gas-phase dissociative ionization e⁻ + Hf(NMe2)4 → Hf(NMe2)3⁺ + NMe2 + 2 e⁻ / ωB97M-V//ωB97X-D3(BJ) (remark: not checked against measurements) / thermochemical threshold energy at 0 K: 9.38 eV